Computed values

Si(100)-(2×1):H,OH with one of each on every dimer and all OH along the same edge of the row, Si atom (in a molecule with no bond to the surface; bonded to O and 3 C) of intact adsorbed SiMe3(OEt), adsorbed at an areal density of 0.85/nm²
functional: r2SCAN ΔSCF on r2SCAN+rVV10 geometries
remark: its lab check passed, but had no case like this; the surface is metastable, as it has a lower form
Si 2p3/2 binding energy (referenced to the vacuum level of the adsorbate-free surface, calibrated to one measured line): 106.24 eV
Si 2p3/2 core-level shift with respect to the substrate line: 2.67 eV
Si 2p3/2 CLS in the initial-state approximation, relative to the substrate peak: 0.55 eV
Si 2p3/2 final-state shift vs. the substrate line: 2.12 eV

bare (0001) β-Si₃N₄, surface Si atom (bonded to 3 N and H; 0.4 Å below the adsorbate-free surface's top heavy atom) beside reacted SiHMe3 (split into C2H7Si (on N and Si) and CH3 (on Si)), adsorbed at an areal density of 0.67/nm²
functional: r2SCAN ΔSCF on r2SCAN+rVV10 geometries
remark: its lab check passed, but had no case like this; the surface is metastable, as it has a lower form; other products may be lower
Si 2p3/2 binding energy (referenced to the vacuum level of the adsorbate-free surface, calibrated to one measured line): 106.96 eV
Si 2p3/2 core-level shift with respect to the substrate line: 0.15 eV
Si 2p3/2 CLS in the initial-state approximation, relative to the substrate peak: 0.23 eV
Si 2p3/2 final-state shift vs. the substrate line: -0.08 eV

Si₀.₅Ge₀.₅(100) with all dimers as OH–Si–Ge–H, alternating in orientation along the row, surface Si atom (bonded to Si and 2 Ge, and to C of the adsorbate; 1.5 Å below the adsorbate-free surface's top heavy atom) beside reacted AlEt3 (split into C4H11AlO (with OH from the slab, with no bond to the surface) and C2H5 (on Si)), adsorbed at an areal density of 0.82/nm²
functional: r2SCAN ΔSCF on r2SCAN+rVV10 geometries
remark: its lab check passed, but had no case like this; one random arrangement of the alloy; other products may be lower
Si 2p3/2 binding energy (referenced to the vacuum level of the adsorbate-free surface, calibrated to one measured line): 103.89 eV
Si 2p3/2 core-level shift with respect to the substrate line: 0.26 eV
Si 2p3/2 CLS in the initial-state approximation, relative to the substrate peak: 0.08 eV
Si 2p3/2 final-state shift vs. the substrate line: 0.18 eV

(1̄11)-oriented monoclinic HfO₂ with a hydroxylated surface holding 2.3 terminal OH, 2.3 bridged OH and 2.3 H₂O per square nanometre, Si atom (in Cl3Si; bonded to 3 Cl, and to 2 O of the surface) of reacted SiCl4 (split into Cl3Si (on Hf and O) and Cl (with no bond to the surface)), adsorbed at an areal density of 0.76/nm²
functional: r2SCAN ΔSCF on r2SCAN+rVV10 geometries
remark: its lab check passed, but had no case like this; other products may be lower
Si 2p3/2 binding energy (referenced to the vacuum level of the adsorbate-free surface, calibrated to one measured line): 107.43 eV